First-principles data

MgAl2O4 spinel (Fd-3m), La on Al's site; DD-RSH-CAM (remark: this charge state isn't settled); closest lanthanum–oxygen distance, charge state -1 2.31 Å; off-centre displacement of the La atom at charge -1 0.01 Å; closest lanthanum–oxygen distance, charge state -2 2.34 Å; off-centre displacement of the La atom at charge -2 0.19 Å
HfSiO4 (I41/amd), La on Si's site; DFT-HSE06; closest lanthanum–oxygen distance, charge state 0 2.10 Å; off-centre displacement of the La atom at charge 0 0.68 Å; closest lanthanum–oxygen distance, charge state -1 2.14 Å; off-centre displacement of the La atom at charge -1 0.66 Å